First-principles data

methylated amorphous SiO₂ with 2.8 Si-CH₃/nm² and 1.4 OH/nm² (model of SiOCH), reaction O-H* + Ru(PhEt)(Et-chd) → O-Ru(PhEt)(Et-chd·H)* (Ru(PhEt)(Et-chd) = (1-ethyl-1,4-cyclohexadiene)(ethylbenzene)ruthenium), surface cell area 1.45 nm², p = 10 Pa | transition-state theory on HSE06-D3(BJ)//r²SCAN+rVV10 (remark: r2SCAN+rVV10 missed its lab check on sticking probabilities; a lower path may exist; one patch of a glass that a learned potential made; the product can fall back, so it assumes a further step that takes 1 s; the slab may have a lower form; with estimated vibrations) | base-10 logarithm of the per-site net rate in s⁻¹ at 150 °C, assuming no competing reactions: -11.6 | base-10 logarithm of the per-site net rate in s⁻¹ at 250 °C, assuming no competing reactions: -12.5 | base-10 logarithm of the per-site net rate in s⁻¹ at 350 °C, assuming no competing reactions: -13.1 | base-10 logarithm of the per-site net rate in s⁻¹ at 450 °C, assuming no competing reactions: -13.5